Calculated properties

Ba$_2$F$_6$Pb [#71] | HSE06+BSE | binding energy of the lowest direct exciton 1.470 eV | energy of the lowest bright exciton 5.208 eV | refractive index at 589 nm with excitons 1.724
Nb$_2$Te$_3$ [#11], (010) surface, 7.2 Å thick | DFT-PBEsol | surface energy 0.87 J/m²
F$_6$Fr$_2$GaRb [#225], Al at the Ga position, sublattice concentration 1/4 | DFT (r2SCAN) | calculated widest gap near the Fermi level 6.695 eV | calculated gap between filled and empty levels 6.695 eV
AlGa$_2$InP$_3$Sb [#6] | hybrid DFT (HSE06) | calculated band gap 0.51 eV
Al$_2$CuNi [#225], (110) surface, 8.2 Å thick | DFT (r2SCAN) | surface energy 1.47 J/m²
TaNb3Pd8 [Immm] | r²SCAN+SOC | density of states within about 0.4 eV of the Fermi level 0.572 states/eV per atom
CaF2-type NiSi$_2$, Rh at the Si position, sublattice concentration 1/32 | DFT-PBEsol | density of states within about 0.4 eV of the Fermi level 0.260 states/eV per atom
AuCuZr [#187], Zn at the Cu position, sublattice concentration 1/12 | PET-OMat-S (machine-learned potential) | substitution energy -0.30 eV
Ti4GaS8 [F-43m], (001) surface, 14.8 Å film | DFT (r2SCAN) | work function 4.77 eV
Mg3Cd3SeSTe4 [Cm] | DFT (r2SCAN) | volume 31.2 Å³ per atom
Hf$_2$MoO$_6$ [#12] | DFT (r2SCAN) | volume 11.0 Å³ per atom
AgCu$_5$ [#123], (110) surface, 7.5 Å thick | DFT (LDA) (remark: doubtful) | density of states within about 0.2 eV of the Fermi level 0.341 states/eV per atom
NiAgCu2 [I4/mmm], (100) surface, 3.7 Å film | hybrid DFT (HSE06) (remark: doubtful: it includes the strain energy of another functional's geometry) | surface energy 1.22 J/m²
O$_6$PbRu$_2$ [#162], neutral Kr interstitial defect, 27-atom host supercell, chemical potentials taken from the elemental phases | r²SCAN+rVV10 | defect formation energy 4.95 eV
ITeV [#11] | r²SCAN+D3(BJ) | volume 29.0 Å³ per atom
Hf4Bi5Sb3 [Fmm2] | BLYP (remark: doubtful: it includes the strain energy of another functional's geometry) | energy of formation 0.00 eV per atom
InLa$_5$Te$_4$ [#87], neutral Te vacancy, 30-atom host supercell, chemical potentials taken from the elemental phases | r²SCAN+D4 | defect formation energy 4.68 eV
La3RhIn3Sn2 [P-62m], (10-10) surface, 6.6 Å film | DFT (r2SCAN) | mean distance to the nearest neighbour 2.928 Å | distance between the film's outermost nuclei 5.001 Å | shortest distance between two atoms 2.734 Å
CuHf2Bi3 [P-4m2], Sb substituting for Bi (8-fold site), 1 in 12 | hybrid DFT (HSE06) | density of states within about 0.4 eV of the Fermi level 0.406 states/eV per atom
BTeZr$_2$ [#194], neutral B vacancy, 32-atom supercell | hybrid DFT (HSE06) | density of states within about 0.4 eV of the Fermi level 0.339 states/eV per atom
CaCu$_2$In [#51] | PET-OMat-S (machine-learned potential) (remark: without LO-TO splitting) | top optical phonon 218 cm⁻¹
Cd$_3$S$_2$Te$_3$Zn$_2$ [#160] | PET-MAD-S 1.6+D3(BJ) (machine-learned potential) | lowest optical phonon at the zone centre (negative if imaginary) 15.35 cm⁻¹
Al$_2$As$_3$In$_3$P$_2$ [#44], (100) surface, 8.2 Å thick | hybrid DFT (HSE06) | surface energy 0.67 J/m²
CaPd$_6$Ta [#123], Cu at the Pd position (next to 4 Ca and 8 Pd), sublattice concentration 1/24 | hybrid DFT (HSE06) (remark: doubtful) | density of states within about 0.4 eV of the Fermi level 0.145 states/eV per atom
Au$_4$BaSr [#191], neutral Sr vacancy, 24-atom host supercell, chemical potentials taken from the elemental phases | rMS-RPBEl (remark: doubtful: it includes the strain energy of another functional's geometry) | defect formation energy 3.18 eV
IrPTe [Pbca], N substituting for P, 1 in 8 | DFT-PBEsol | substitution energy 3.46 eV
LaPt$_4$Zn [#216], Ni at the Pt position, sublattice concentration 1/16 | hybrid DFT (HSE06) | substitution energy 0.70 eV
fluorite-type PtAl2 [Fm-3m] | optPBE-vdW | density of states within about 0.4 eV of the Fermi level 0.391 states/eV per atom
AlAs$_3$Ga$_3$P [#156], (11$\bar{2}$0) surface, 4.0 Å thick | hybrid DFT (HSE06) | mean distance to the nearest neighbour 2.358 Å | distance between the film's outermost nuclei 2.479 Å | shortest distance between two atoms 2.291 Å
Ruddlesden-Popper Fe$_2$O$_6$Sr$_3$, Mn at the Fe position, sublattice concentration 1/8 | DFT (r2SCAN) (remark: not the ground state) | lattice constant a 3.896 Å | lattice constant c 20.00 Å | mean distance from the doped site to its 5 nearest neighbours 1.961 Å | change in volume per atom -0.064 %
CaCl$_6$CsMn [#5], I at the Cl position (site 1 of 3), sublattice concentration 1/18 | PBE0-1/3 (remark: doubtful) | calculated widest gap near the Fermi level 3.062 eV
α-GeTe [#160] | hybrid DFT (HSE06) | calculated widest gap near the Fermi level 0.772 eV | calculated gap between filled and empty levels 0.772 eV [expt.: optical gap = 0.8 eV (crystalline, approximate absorption edge, probably Burstein-shifted above the true gap)]